CuH (P63mc), +2.4% biaxial strain in the (0001) plane, other dimensions held | TPSS | average electron effective mass: 0.18 m₀
Sc2BiSbS6 (Cm) | HSE06+D3(BJ) | theoretical Eg (direct): 1.784 eV | hole effective mass (harmonic mean over directions): 0.827 m₀
Hf₂LuCo₉ (R3̄m) | DFT-PBEsol | volume per atom: 12.8 Å³/atom
UCuAs₂ (P4/nmm) | DFT (r2SCAN) | near-Fermi-level density of states (DOS, window half-width ≈ 0.2 eV): 0.687 states/eV per atom | spin polarization near the Fermi level: 79.62 % | largest on-site spin moment: 2.245 Bohr magnetons
Mg3La3NiPd2 (P-62m) | BLYP (remark: doubtful: it includes the strain energy of another functional's geometry) | formation energy per atom: -0.62 eV per atom
α-PbO, shear strain of +6.75% between the [100] and [001] directions | r2SCAN+rVV10 (remark: doubtful) | hole effective mass (harmonic mean over directions): 2.590 m₀
ordered Ba₀.₂₅Sr₀.₇₅O₂ (Fmmm), under uniaxial strain of -3% in the [001] direction | vdW-DF | strain energy per atom: 9.390 meV/atom | uniaxial stress (tension positive): -5.840 GPa
Hg₂Cd₄S₃Se₃ (P3m1) | evGW0@r2SCAN | theoretical Eg (direct): 0.837 eV